Calculated properties

ordered ZnSn0.5Si0.5N2 (space group I-4), Fe_Sn center, 1 in every 5 substituted; MACE-MPA-0 (machine-learned potential); substitutional energy 0.96 eV
Mg5IrPd4 (space group P4/mmm); HSE06; electronic density of states near the Fermi level (within about 0.4 eV) 0.230 states/eV per atom